compound	space group	system	theory	remark	E_rel (reference: R3 ordering, 50% unlike pairs) [meV per atom]
Sc3BiO6	R-3	R3 order with 12% unlike pairs	DFT (PBE)	doubtful: it includes the strain energy of another functional's geometry	19.73
InAl3O6	R-3	R3 order with 12% unlike pairs	DFT (PBE)	doubtful: it includes the strain energy of another functional's geometry	0.663
ordered In1.5Al0.5O3	No. 148	R3 site ordering, fraction of unlike pairs = 12%	RPBE	doubtful: it includes the strain energy of another functional's geometry	17.76